DFT results

| Compound | System | Functional | Remark | Result |
|---|---|---|---|---|
| beta-Ga2O3 | rhenium at the gallium position (Re_Ga), charge +1, spin 3/2, on the Ga site with 6 O at a mean 2.00 Å, about Cs symmetry, nucleus: Ga with 6 O at 1.91 to 2.14 Å, 3.15 Å from the atom with the most spin, mean of 2 alike | HSE06 hybrid DFT | - | nuclear quadrupole coupling constant (NQCC) of gallium-69 11.9 MHz; EFG asymmetry parameter η 0.54; Voronoi atomic spin population ρ 0.007 electrons; s-orbital spin population in the atom's PAW sphere 0.005 electrons; integrated p spin density inside the atomic PAW sphere 0.003 electrons |
| wurtzite GaN | beryllium-vacancy pair (Be_Ga–v_Ga), charge -1, spin 3/2, about C1 symmetry, nucleus: Ga with 4 N at 1.93 to 1.95 Å, 3.93 Å from the atom with the most spin | DD-PBE0 on HSE06 geometries | the sign means little, as η is near 1 | nuclear quadrupole coupling constant (NQCC) of gallium-69 -9.14 MHz |